DFT results

| Compound | System | Functional | Remark | Result |
|---|---|---|---|---|
| α-cristobalite SiO$_2$(101) with a single-silanol density of 4.9 nm⁻² | reaction O-SiH2(NMe2)* + H2O → O-SiH2(OH)* + HNMe2 (co-reactant's ligand exchange; following O-H* + SiH2(NMe2)2 → O-SiH2(NMe2)* + HNMe2; the grafted Si is bonded to one O of the surface), 1.63 nm² cell | transition-state theory on HSE06-D3(BJ)//r2SCAN+rVV10 with a ωB97M-V cluster correction | r2SCAN+rVV10 missed its lab check on barriers | log10 of the rate of crossing the barrier in s⁻¹ (from the gas at 1 Torr, per free site, 100 °C) -0.3; log10 of the rate of crossing the barrier in s⁻¹ (from the gas at 1 Torr, per free site, 200 °C) -0.1; log10 of the rate of crossing the barrier in s⁻¹ (from the gas at 1 Torr, per free site, 300 °C) 0.1; log10 of the rate of crossing the barrier in s⁻¹ (from the gas at 1 Torr, per free site, 400 °C) 0.2; log10 of the rate constant of crossing the barrier in s⁻¹ (from the adsorbed state, 100 °C) 2.1; log10 of the rate constant of crossing the barrier in s⁻¹ (from the adsorbed state, 200 °C) 4.0 |
| bare Si(001)-2×1 | reaction GeH3SiH3(g) → GeH2SiH3* + H* (dissociative adsorption) at neighbouring atoms of two dimers in one row (bare Si and bare Si), 2.36 nm² cell | transition-state theory on r2SCAN+rVV10 | this method missed its lab check on barriers | log10 of the rate of crossing the barrier in s⁻¹ (from the gas at 1 Torr, per free site, 400 °C) 4.1; log10 of the rate of crossing the barrier in s⁻¹ (from the gas at 1 Torr, per free site, 600 °C) 3.3; log10 of the rate of crossing the barrier in s⁻¹ (from the gas at 1 Torr, per free site, 800 °C) 2.9; log10 of the rate of crossing the barrier in s⁻¹ (from the gas at 1 Torr, per free site, 1000 °C) 2.6; log10 of the rate constant of crossing the barrier in s⁻¹ (from the adsorbed state, 400 °C) 10.2; log10 of the rate constant of crossing the barrier in s⁻¹ (from the adsorbed state, 600 °C) 10.5 |
| Ge(100)-(2×1), with one SH and one H on each dimer, and every SH on the same side of the row | reaction S-H* + TiCl4 → S-TiCl3* + HCl (first ligand exchange), 1.28 nm² cell | transition-state theory on r2SCAN+rVV10 | this method missed its lab check on barriers | log10 of the rate of crossing the barrier in s⁻¹ (from the gas at 1 Torr, per free site, 100 °C) -3.1; log10 of the rate of crossing the barrier in s⁻¹ (from the gas at 1 Torr, per free site, 200 °C) -2.3; log10 of the rate of crossing the barrier in s⁻¹ (from the gas at 1 Torr, per free site, 300 °C) -1.8; log10 of the rate of crossing the barrier in s⁻¹ (from the gas at 1 Torr, per free site, 400 °C) -1.4; log10 of the rate constant of crossing the barrier in s⁻¹ (from the adsorbed state, 100 °C) 3.7; log10 of the rate constant of crossing the barrier in s⁻¹ (from the adsorbed state, 200 °C) 5.6 |